DFT results

indium cluster (n = 4) on a monolayer MoS2 support, lowest heaped or upright form by r²SCAN+rVV10 → r_min(In-In) within the cluster 2.78 Å, shortest distance to a surface S atom 2.80 Å, Q_Bader of the cluster 0.92 e, ms of the cluster (Hirshfeld, net) 0.0 μ_B, cluster–support adhesion energy, E_adh (gas-phase cluster fixed in the adsorbed geometry as reference, positive for binding) 1.80 eV
wurtzite ZnO, As_{O} defect, neutral, 1 unpaired electron, 1e20 defects/cm³, averaged over directions by r²SCAN + T-matrix and Boltzmann transport (remark: this method missed its lab check; leaves out scattering by the defect's spin or reorientation) → decrease in the lattice contribution to the thermal conductivity at room temperature 49 %, increase in inverse thermal conductivity at room temperature 20 m K/kW
non-polar orthorhombic (Pbcn) HfO2 with La on 12.5% of the cation sites and compensating vacancies on 3.12% of the O sites, stress-free, one quasi-random Hf28La4O62 cell by r²SCAN (remark: not checked against measurements) → relative energy (polar Pca2_1 phase = 0) 28.2 meV per formula unit
fluorine substituting for oxygen in amorphous InGaZnO4, charge +1, as a fluoride ion, with F bonded to Ga at 1.86 Å, In at 2.31 Å, Zn at 2.41 Å by r²SCAN (remark: a learned potential made the glass) → highest harmonic vibrational frequency of the defect atoms (host fixed) 468 cm^-1, Bader partial charge on that fluorine -0.79 e
α-cristobalite SiO2(101) with 4.9 single silanols per nm², O atom (in C5MoO5; bonded to C; accepting an H bond from O; one of 4 alike) of the adsorbed product of the step Mo(CO)6 → Mo(CO)5* + CO, coverage 0.61 per nm² by PBEsol ΔSCF on r²SCAN+rVV10 geometries (remark: its lab check passed, but had no case like this; the product may have lower forms) → O 1s BE (vs. E_vac of the adsorbate-free surface, one-point calibration to experiment) 538.74 eV, XPS chemical shift of O 1s from the substrate component 0.80 eV
c-Si, Pt_{Si}-C_{Si} complex, charge -1, Cs but nearly C3v symmetry, local vibrational mode: the highest of 2 by PBEsol at r²SCAN's lattice → harmonic vibrational frequency (64-site supercell, single k-point) 672 cm^-1
bare Mo(110) surface, reaction CH3S* → CH3* + S* at a full inhibitor layer of methanethiol (bound by MeSH → CH3S* + ½ H2; 7.8 per nm²), 1.54 nm² cell by RPBE//r²SCAN+rVV10 (remark: r2SCAN+rVV10 missed its lab check on layers' densities and losses; the products may lie far above their lowest places) → ΔE_rxn to the adsorbed products 0.12 eV
bare Ru(0001) surface, reaction [C6H15O3Si]* + Hf(NMe2)4 → NMe2* + [C6H15O3Si]Hf(NMe2)3* (Hf(NMe2)4 = tetrakis(dimethylamido)hafnium) at a full inhibitor layer of trimethoxy(propyl)silane (bound by Si(nPr)(OMe)3 → SiC6H15O3* + ½ H2; 1.9 per nm²), 1.57 nm² cell, gas at 10 Pa by transition-state theory on rev-vdW-DF2//r²SCAN+rVV10 (remark: not checked against measurements; an unconfirmed saddle; the product can fall back, so it assumes a further step that takes 1 s; with estimated vibrations) → base-10 logarithm of the per-site net rate in s⁻¹ at 150 °C, assuming no competing reactions -22.9, base-10 logarithm of the per-site net rate in s⁻¹ at 250 °C, assuming no competing reactions -21.6, base-10 logarithm of the per-site net rate in s⁻¹ at 350 °C, assuming no competing reactions -21.3
Au in Fm-3m, H_{i} defect, under 1 bar of H2, if no compound forms by r²SCAN+rVV10 on rescaled r²SCAN geometries → log10 of the hydrogen solubility (atoms per host atom) at 100 °C -14.4, log10 of the hydrogen solubility (atoms per host atom) at 400 °C -9.1, log10 of the hydrogen solubility (atoms per host atom) at 800 °C -6.5
free-standing (111) slab of nonpolar orthorhombic (Pbcn) Hf0.5Zr0.5O2 with 5 cation layers, indexed on a 4.9 × 5.7 × 5.2 Å cell, Hf and Zr in alternate planes, with 2 H2O taken up on each face per 48 Å² cell by r²SCAN+rVV10 (remark: not checked against measurements; sensitive to the arrangement of H) → magnitude of the vacuum-level offset between the two faces 0.17 eV, ionisation energy minus that of the adsorbate-free film (taken from the bulk valence band edge, mean of both sides) -0.01 eV
W in Pm-3n, interstitial H, another low site, H next to 4 W, 1.75 Å from the nearest ideal W site by r²SCAN (remark: not checked against measurements) → ZPE-uncorrected site energy measured from the r2SCAN-preferred hydrogen site (4-fold coordinated by tungsten) 0.09 eV
amorphous HfO2 with 6.7 OH per nm², reaction O-H* + HfCl4 → O-HfCl3* + HCl at a full inhibitor layer of trimethoxy(phenyl)silane (bound by SiPh(OMe)3 + H* → SiC8H11O2* + CH4O; 2.5 per nm²), less one molecule per cell,, 1.19 nm² cell, gas at 10 Pa by transition-state theory on r²SCAN+rVV10 (remark: not checked against measurements; one patch of a glass that a learned potential made; the reference layer relaxed to a lower form; with estimated vibrations) → base-10 logarithm of the per-site net rate in s⁻¹ at 150 °C, assuming no competing reactions -7.2, base-10 logarithm of the per-site net rate in s⁻¹ at 250 °C, assuming no competing reactions -3.4, base-10 logarithm of the per-site net rate in s⁻¹ at 350 °C, assuming no competing reactions -0.7
amorphous AlN network, one Kr atom by transition-state theory on r²SCAN+rVV10 (remark: not checked against measurements; a learned potential made the glass; uncertain by an order of magnitude or more; a real film may be far more permeable; in some cells a lower path may be missing, or the gas only turns or shifts at the saddle) → log10 of the permeability coefficient in mol/(m·s·Pa) at infinite dilution and 25 °C, median over 5 simulation cells -167.7, log10 of the permeability coefficient in mol/(m·s·Pa) at infinite dilution and 200 °C, median over 5 simulation cells -111.1, log10 of the permeability coefficient in mol/(m·s·Pa) at infinite dilution and 400 °C, median over 5 simulation cells -82.4
a-InGaO (In:Ga = 1:5), Ga atom (bonded to 4 O; 2.57 Å from the defect) at interstitial H (charge -1; as H on metal; nearest metals Ga at 1.6 Å, Ga at 2.6 Å, Ga at 3.1 Å, Ga at 3.2 Å and Ga at 3.3 Å) by r²SCAN (remark: such values missed their lab check; a learned potential made the glass; usually not the lowest form at this charge) → quadrupole interaction constant C_Q of the ⁷¹Ga nucleus 8.6 MHz, electric field gradient asymmetry parameter 0.85
polar Pca2₁ HfO2 with cation-site fractions of 12.5% Y and 12.5% Ta, stress-free, one quasi-random Hf24Y4Ta4O64 cell, uniform polarization reversal with the polar and spacer layers swapping roles by r²SCAN (remark: not checked against measurements; another path to the same state is lower) → switching barrier Eb 43.6 meV per formula unit
the gas-phase ion-pair formation e⁻ + SnH2(tBu) → SnH(tBu)⁺ + H⁻ + e⁻ by PBE0-D3(BJ)//ωB97X-D3(BJ) (remark: not checked against measurements) → Eth (thermochemical, 0 K) 8.71 eV
breaking of the Si-O bond in a cluster model of SiO2, Si(OH)3-OSi(OH)3, on reaction with HCl in the aqueous phase, 3 further explicit waters, etchant at 1 mol/L, its parts already together, associative path by LC-ωPBE-D3(BJ)/SMD//B3LYP-D4 (remark: this method missed its lab check; the change with temperature is unreliable) → per-bond log10 TST rate (rate in s⁻¹) for 1 M preassociated etchant at T = 80 °C -0.7
the product complex of the gas-phase ligand exchange SiH3N(CH3)2 + Al(C2H5)3 → SiH2(CH2CH3)(N(CH3)2) + AlH(C2H5)2, singlet by ωB97M-V//ωB97X-D3(BJ) (remark: not checked against measurements) → ΔH(298 K) relative to separated reactants -117.0 kJ mol⁻¹
gaseous WO3, name: tungsten trioxide by B2GP-PLYP-D3(BJ)//ωB97X-D3(BJ) (remark: not checked against measurements) → adiabatic ionisation energy 11.14 eV, vertical EA 3.07 eV, EA (adiabatic) 3.28 eV, first VDE of the corresponding monoanion 3.68 eV
an isolated pair of neutral In and Bi atoms, lowest electronic state found, head-on collision, by centre-of-mass energy by scalar-relativistic MP2 (remark: not checked against measurements) → apsis of the collision at 300 eV 1.039 Å
gas-phase ligand-exchange reaction MoF5 + AlH3 → MoHF4 + AlH2F by r²SCAN-D4//ωB97X-D3(BJ) (remark: not checked against measurements) → 298 K reaction enthalpy -86.7 kJ mol⁻¹
amorphous In-Ga-Zn oxide (In:Ga:Zn = 2:1:2), In atom (bonded to 6 O at 2.05 to 2.63 Å), defect-free, quenched sample 3 by r²SCAN (remark: such values missed their lab check, which had only other elements; a learned potential made the glass) → ¹¹⁵In C_Q -265 MHz, electric field gradient asymmetry parameter 0.49
Rh(111) with adsorbed SiH2 and no other surface species or termination layer, coverage 1.01 per nm², intact by r²SCAN+rVV10 in VASP (remark: this method missed its lab check; partly dissociated, with a bond stretched by over 18%; at best metastable, as a reacted form is lower in r2SCAN+rVV10) → Ead (negative values indicate attraction to the surface) -4.78 eV
the reactant complex of the gas-phase reaction C6H5NH2 + Si(OCH3)(OSiH3)3 → Si(OH)(OSiH3)3 + C6H5NHCH3, singlet; second reactant: a molecular model of a methoxy group; surface modeled: silica by PBE0-D3(BJ)//ωB97X-D3(BJ) (remark: not checked against measurements) → ΔH(298 K) relative to separated reactants -31.9 kJ mol⁻¹
carbon-doped tetragonal-phase ZrO2 (P42/nmc), doping level 6.25% of cation sites, stress-free, one quasi-random Zr30C2O64 cell by r²SCAN+rVV10 (remark: the tetragonal cell is distorted, and is tetragonal only on average) → cell volume normalized per cation site 33.78 Å^3
Al3Sc in Pm-3m, Nb on Al's site by PBEsol + defect scattering theory (remark: not checked against measurements) → Δρ0/c in the dilute limit 27.0 μΩ cm per at.%
the reaction CH2CC* → CHCC* + H* on Si-terminated tetragonal MoSi2(112) by rev-vdW-DF2 (remark: this method missed its lab check) → reaction barrier measured from the adsorbed reactant 0.92 eV
InGaZnO4:Ti (R3m) at a doping concentration of 7.7×10²⁰ cm⁻³ (6.25% of Zn replaced), crystal with Ga and Zn in separate layers, periodic array of neutral dopants, at the undoped r2SCAN lattice, no spin-orbit coupling by LAK on r²SCAN geometries (remark: not checked against measurements) → ΔEV on doping (host-core aligned) -0.070 eV, Bloch spectral weight of the VB edge 79 %, Ti character of the VBM 0.2 %, change in CBM energy due to doping, with the host atom cores as reference -0.011 eV, conduction-band-edge spectral weight after doping 99 %, Ti character of the CBM 0.3 %
α-Al2O3, N_{i} defect, charge -1, atom: O with 1 N at 1.50 Å and 2 Al at 1.81 to 1.88 Å, 1.5 Å from the defect by r²SCAN → ground-state partial charge on oxygen from Bader analysis -1.12 e, Bader charge difference Δq of O (defective minus pristine crystal) 0.55 e
reaction SiH2(OH)(g) + e⁻ → SiH(OH)(g) + H⁻(g) by r²SCAN-D4//ωB97X-D3(BJ) (remark: not checked against measurements) → Eth (thermochemical, 0 K) 1.93 eV
gaseous Si(SiMe3)Cl3, name: trichloro(trimethylsilyl)silane by binary-encounter-Bethe (BEB) theory on Hartree-Fock orbitals with an ωB97M-V threshold (remark: not checked against measurements) → peak value of the total electron ionisation cross-section Q_ion 23.1 Å², electron energy at which the ionization cross section peaks 70 eV
bare Ru(0001) vs. a-SiO2 (4.1 OH/nm²), initial uptake of bis(ethylcyclopentadienyl)ruthenium after the inhibitor benzotriazole (100 Pa; a layer with a one-molecule gap in each cell wherever it stays), precursor at 10 Pa by transition-state theory on rev-vdW-DF2//r²SCAN+rVV10 (no better than guessing on published processes) (remark: this method missed its lab check on sticking probabilities; first steps on ideal surfaces, not a film's selectivity; one patch of a glass that a learned potential made; the slab has a lower form; this approach missed its lab check on selectivity; uptake on Ru(0001) may be too high; uptake on SiO2 may be too low) → orders of magnitude by which uptake on Ru(0001) is faster than on SiO2 at 250 °C 17.3, orders of magnitude by which uptake on Ru(0001) is faster than on SiO2 at 350 °C 14.9